First-principles data

formula	case	theory	remark	E_bind of O (isolated-atom reference, positive = stable against loss of the atom), same charge 0 with and without the atom [eV]	E_bind of O (isolated-atom reference, positive = stable against loss of the atom), same charge -1 with and without the atom [eV]	binding energy of O in the p-type limit (EF at the GaAs VBM, free-atom reference, positive if bound) [eV]	O binding energy Eb (free-atom reference, positive if bound, EF at GaAs midgap) [eV]
normal As-As bond with an extra O atom near the Al₂O₃/GaAs(001) interface with As termination	top interface Al₂O₃/GaAs(001) with As termination, no. 1, 1.0 Å on the GaAs side	HISS	one site in one model; the passivant doesn't stay bonded at the defect; the defect moves or rebonds away from this site; includes a wider rearrangement of the stack; not checked against measurements	4.76	5.12	4.76	4.76